Calculations on an O atom (bonded to 4 In; 3.03 Å from the defect) at an O vacancy holding one H (charge +1; as H on metal; the missing O was bonded to 2 In and 1 Ga; nearest metals Ga at 2.0 Å, In at 2.1 Å, In at 2.7 Å, Ga at 3.0 Å and Zn at 3.3 Å) in reduced-density amorphous InGaZnO4 (ρ = 5.53 g cm⁻³) with DFT (r2SCAN) (remark: such values missed their lab check; a learned potential made the glass) yield a quadrupole coupling C_Q of ¹⁷O of -2.20 MHz and a field-gradient asymmetry η of 0.35.